1. one Sr atom on free-standing graphene with a divacancy whose 4 rim atoms are replaced by O: RPBE on r2SCAN+rVV10 geometries (remark: the same calculation in r2SCAN+rVV10 missed its lab check) binding energy at the most stable site, relative to the free atom (positive = bound) 1.58 eV, energy at the most stable site relative to an adatom on the pristine sheet -1.21 eV
2. one potassium atom on an unsupported, defect-free monolayer of 1T-TiS₂: HSE06+rVV10 on r2SCAN+rVV10 geometries (remark: the same calculation in r2SCAN+rVV10 missed its lab check) binding energy at the most stable site, relative to the free atom (positive = bound) 3.17 eV, energy at the penetration transition state, referenced to the free atom 3.01 eV
3. copper (Cu) (No. 225), interstitial C paired with W substituting for Cu, 108-atom host supercell: r²SCAN (remark: not checked against measurements) maximum binding energy among the configurations examined (attraction positive) 1.232 eV
4. one W atom on free-standing monolayer 1H-MoS2 with two neighbouring S vacancies in the upper face: HSE06+rVV10 on r2SCAN+rVV10 geometries (remark: the same calculation in r2SCAN+rVV10 missed its lab check; a lower state that displaces an atom of the sheet isn't counted) binding energy at the most stable site, relative to the free atom (positive = bound) 5.81 eV, energy at the most stable site relative to an adatom on the pristine sheet -3.97 eV
5. molybdenum (Mo) (No. 229), defect pair of interstitial oxygen and off-center fluorine substituting for molybdenum, 108-site supercell, F–O distance 2.58 Å, no shared host neighbors, F coordinated by 4 Mo and O by 5 Mo: PBEsol on rescaled r2SCAN geometries (remark: not checked against measurements; may include binding to the vacancy beside F; the interaction reaches far, so further shells and periodic images may matter) binding energy of the complex (positive if association is favoured) 1.289 eV
6. one chromium atom on an unsupported, defect-free monolayer of 1T-SnS₂: rev-vdW-DF2 on r2SCAN+rVV10 geometries (remark: the same calculation in r2SCAN+rVV10 missed its lab check) binding energy at the most stable site, relative to the free atom (positive = bound) 3.60 eV, energy at the penetration transition state, referenced to the free atom -1.19 eV
7. Cr adatom on a free-standing 1H-MoSe₂ monolayer with two neighbouring V_Se2 column vacancies, top and bottom Se missing in each: r2SCAN+rVV10 (remark: this method missed its lab check) binding energy at the most stable site, relative to the free atom (positive = bound) 3.24 eV, energy at the penetration transition state, referenced to the free atom -2.81 eV, lowest-energy-site energy with respect to bulk chromium 0.51 eV, ΔETS for passing through the sheet (ref. bulk Cr) 0.93 eV, energy at the most stable site relative to an adatom on the pristine sheet -2.09 eV, relative energy of the pass-through transition state (zero: adatom on pristine sheet) -1.66 eV
8. single Al atom on unsupported monolayer hexagonal BN with one B vacancy at 2% equibiaxial tensile strain: HSE06+rVV10 on r2SCAN+rVV10 geometries (remark: the same calculation in r2SCAN+rVV10 missed its lab check) binding energy at the most stable site, relative to the free atom (positive = bound) 11.75 eV, energy at the most stable site relative to an adatom on the pristine sheet -11.41 eV
9. one Sb atom on free-standing graphene with a divacancy whose 4 rim atoms are replaced by N and O in turn: RPBE on r2SCAN+rVV10 geometries (remark: the same calculation in r2SCAN+rVV10 missed its lab check) binding energy at the most stable site, relative to the free atom (positive = bound) 0.43 eV, energy at the penetration transition state, referenced to the free atom 2.09 eV, energy at the most stable site relative to an adatom on the pristine sheet -0.52 eV, relative energy of the pass-through transition state (zero: adatom on pristine sheet) 2.00 eV
10. single Li atom on freestanding 1H-WS₂ monolayer with two adjacent S vacancies in the top S layer: rev-vdW-DF2 on r2SCAN+rVV10 geometries (remark: the same calculation in r2SCAN+rVV10 missed its lab check) binding energy at the most stable site, relative to the free atom (positive = bound) 2.33 eV, energy at the penetration transition state, referenced to the free atom 2.82 eV, energy at the most stable site relative to an adatom on the pristine sheet -1.04 eV, relative energy of the pass-through transition state (zero: adatom on pristine sheet) 4.11 eV
11. isolated Pb atom on substrate-free 1T-PtS₂ single layer with a cross-layer S vacancy pair on nearest-neighbour top and bottom sites: RPBE on r2SCAN+rVV10 geometries (remark: the same calculation in r2SCAN+rVV10 missed its lab check; the empty opening is metastable) binding energy at the most stable site, relative to the free atom (positive = bound) 3.00 eV, energy at the penetration transition state, referenced to the free atom -0.72 eV
12. Sr (single atom) / free-standing 1L h-BN with one V_N: HSE06+rVV10 on r2SCAN+rVV10 geometries (remark: the same calculation in r2SCAN+rVV10 missed its lab check) binding energy at the most stable site, relative to the free atom (positive = bound) 1.25 eV, energy at the penetration transition state, referenced to the free atom 5.03 eV, energy at the most stable site relative to an adatom on the pristine sheet -1.02 eV, relative energy of the pass-through transition state (zero: adatom on pristine sheet) 5.27 eV